DFT results

| Formula | System | Method | Remark | Transition level above valence band of Si (+1/-1) [eV] |
|---|---|---|---|---|
| a regular Si-Si bond with added Cl near the interface of nitrided SiO2 on Si(001) | 1.2 Å into the Si from interface 1 | HSE06 | one site in one model; this method missed its lab check | 0.51 |